r2SCAN predicts that W2AlSb3 [P-4m2] has an energy of formation of 0.36 eV per atom. r2SCAN-L gives ZrN [P63/mmc] a density of states within about 0.2 eV of the Fermi level of 0.286 states/eV per atom and a mean Fermi velocity of 4.624 10⁵ m/s. MEAM (force field) predicts that cubic TiC (under uniaxial strain of +1.5% in the [001] direction, other dimensions fixed) has a lowest optical phonon at the zone centre (negative if imaginary) of 671.6 cm⁻¹. TM gives NbGeAs [I4mm] a density of states within about 0.2 eV of the Fermi level of 0.453 states/eV per atom and a mean Fermi velocity of 6.203 10⁵ m/s. HSE06 gives MoNiRu [P-6m2] (on the lattice of MoNiCu) a net moment of 0.49 μB per atom. optB88-vdW gives HfSiCSn [P3m1] (cell parameters taken from GeSiCSn) a density of states within about 0.2 eV of the Fermi level of 0.163 states/eV per atom and a mean Fermi velocity of 5.704 10⁵ m/s. r2SCAN gives ZnCd2C3N6 [C2/m] (+2% (010) biaxial strain, out-of-plane dimension fixed) (remark: without LO-TO splitting) a top optical phonon of 2013 cm⁻¹. PBEsol gives HfTiCu [I4mm] (+3% strain applied along the [100] axis) a lowest optical phonon at the zone centre (negative if imaginary) of 137.1 cm⁻¹. r2SCAN predicts that NiPd3Co4 [C222] (remark: without LO-TO splitting) has a top optical phonon of 269 cm⁻¹. r2SCAN predicts that Ga3AlN2P2 [P3m1] (+1.5% uniaxial strain along [11-20]) has a density of states within about 0.2 eV of the Fermi level of 0.057 states/eV per atom, an energy relative to the unstrained cell of 1.596 meV/atom and a uniaxial stress, positive in tension of 2.203 GPa. HSE06 gives NiCrF6 [R-3] a calculated smallest direct gap of 2.782 eV and a largest spin moment on one atom of 1.817 μB. PET-OMat-S (machine-learned potential) gives w-BN (biaxially strained by -1% in the (11-20) plane) an energy relative to the unstrained cell of 3.643 meV/atom and a mean in-plane stress, positive in tension of -10.17 GPa.